With r²SCAN+U, we obtain for the CuReO₄(1 0 -3) surface in P2₁/c a surface energy of 0.23 J/m2.

Calculations on the Cu₇Al₂O₁₀(0 1 2) surface in P-1 with r²SCAN+U+rVV10 (remark: may be polar) yield a surface energy of 1.39 J/m2.

With r2SCAN, we obtain for the ZrWMo(1 1 2) surface in Imma a surface energy of 2.99 J/m2.

Calculations on the Y₄Si₉(0001) surface in P-6 with r²SCAN+rVV10 yield a surface energy of 0.77 J/m2.

With r²SCAN+U, we obtain for the NaLi₃MoO₅(2 1 -1) surface in P-1 a surface energy of 0.66 J/m2.

Calculations on the Cd₄Ta₂O₉(1 0 0) surface in P2₁/c with r2SCAN yield a surface energy of 1.13 J/m2.

Calculations on the SnGeP₄N₈(1 1 0) surface in Pc with r²SCAN+rVV10 yield a surface energy of 1.41 J/m2.

Calculations on the AgNi₂O₄(1 1 -2) surface in P2/m with r2SCAN yield a surface energy of 0.64 J/m2.

Calculations on the Mg₂₂SnTe₂₄(1 0 6) surface in P-42m with r²SCAN+rVV10 (remark: may be polar) yield a surface energy of 0.49 J/m2.

With r2SCAN, we obtain for the NaInGeO₄(0 1 0) surface in Pnma a surface energy of 0.83 J/m2.

Calculations on the Sc₃C₂(3 1 0) surface in C2/m with r2SCAN yield a surface energy of 1.18 J/m2.

With r2SCAN, we obtain for the (110) surface of K3BiS3 in P213 a surface energy of 0.27 J/m2.

With r2SCAN, we obtain for the (111) surface of FePd12Pt3 in Im-3m a surface energy of 1.58 J/m2.

With r2SCAN, we obtain for the Ca₂NiSi₃(1 1 3) surface in Fddd (NSP calculation) a surface energy of 1.16 J/m2.

With r2SCAN, we obtain for the Na₂Li₆Ti₁₂B₃₂I(0001) surface in R-3m a surface energy of 0.14 J/m2.

Calculations on the Tl₁₀Sr₁₂O₁₇(2 0 -1) surface in C2/m with r2SCAN yield a surface energy of 0.08 J/m2.

With r2SCAN, we obtain for the (210) surface of Pt3InN in Pm-3m a surface energy of 0.15 J/m2.

With r²SCAN+rVV10, we obtain for the (100) surface of LiBaAl3N4 in I41/a (remark: may be polar) a surface energy of 2.43 J/m2.

Calculations on the InSn₄Te₂(0001) surface in R-3m with r2SCAN yield a surface energy of 0.03 J/m2.

With r2SCAN, we obtain for the Sr₅Sn₂P₆(1 1 0) surface in Pbam a surface energy of 0.75 J/m2.

With r²SCAN+rVV10, we obtain for the Zr₁₅Ag₂Hg₂Sn(2 0 1) surface in P4₂/m a surface energy of 2.08 J/m2.

With r2SCAN, we obtain for the TiGeO₄(1 0 0) surface in Cmmm a surface energy of 0.81 J/m2.

With r2SCAN, we obtain for the Pt₆CuGe(1 1 1) surface in Fm-3m a surface energy of 1.52 J/m2.

With r²SCAN+rVV10, we obtain for the Sb₃Te₂S₂(4 0 -1) surface in C2/m a surface energy of 0.23 J/m2.

With r2SCAN, we obtain for the (0001) surface of Sn2Te2Se in R-3m a surface energy of 0.05 J/m2.

With r²SCAN+rVV10, we obtain for the ZnInSnN₃(0 0 1) surface in Cc (remark: may be polar) a surface energy of 2.00 J/m2.

Calculations on the BiIn₃Te₂(0 0 1) surface in I4/mmm with r²SCAN+rVV10 yield a surface energy of 0.45 J/m2.

With r2SCAN, we obtain for the Hf₆Rh₇As₃Te₄(10-10) surface in R3 (remark: may be polar) a surface energy of 1.45 J/m2.

Calculations on the BaAuAs(11-23) surface in P6₃/mmc with r2SCAN yield a surface energy of 0.67 J/m2.

With r2SCAN, we obtain for the BaNiCu₄(20-21) surface in P-6m2 (NSP calculation) a surface energy of 1.00 J/m2.

Calculations on the (111) surface of Co21Ge2B6 in Fm-3m with r2SCAN yield a surface energy of 2.17 J/m2.

With r2SCAN, we obtain for the (215) surface of Fe4Co in I4/mmm a surface energy of 2.79 J/m2.